Calculated properties

The band of the symmetric C-H stretch of CH3 bonded to C (the lower in wavenumber of 2 such; one mode per cell) at the reacting site before the step (O)2Hf(NEtMe)2* + H2O → (O)2Hf(NEtMe)(OH)* + HNEtMe (earlier: Hf(NEtMe)4 binds at O-H and loses NEtMe as HNEtMe, then the grafted group loses NEtMe as HNEtMe to another O-H) on amorphous SiO₂ surface with 4.1 OH groups per nm² (1.5 nm² per periodic cell) was studied in r²SCAN+rVV10 (remark: such values missed their lab check in r2SCAN+rVV10; one small patch, and a learned potential made the glass), where its harmonic frequency equals 2987 cm⁻¹, its band position with Morse anharmonic correction equals 2861 cm⁻¹ and its harmonic freq. (deuterated, H → D) equals 2154 cm⁻¹.